Calculated properties

According to r2SCAN, the point defect Sb(Te) (next to 1 Hg and 3 Zn) in ordered Hg₀.₂₅Zn₀.₇₅Se₀.₂₅Te₀.₇₅ [P3m1, no. 156] (1 of 12 replaced) has a substitutional energy of 1.17 eV.
According to r²SCAN+rVV10, the point defect S(Br) (site 2 of 3) in FeCuBr₃I [P1, no. 1] (1 of 12 replaced) (remark: doubtful: it includes the strain energy of another functional's geometry) has a substitutional energy of 1.43 eV.
At the BEEF-vdW level, the point defect Pb(Bi) in Bi₂AuY [P4/mmm, no. 123] (1 of 16 replaced) (remark: doubtful: it includes the strain energy of another functional's geometry) shows a substitutional energy of 0.10 eV.
At the r2SCAN level, the point defect Mo(Nb) in Nb₂Ta₆CN₃ [P2/m, no. 10] (1 of 4 replaced) shows a substitutional energy of 1.05 eV.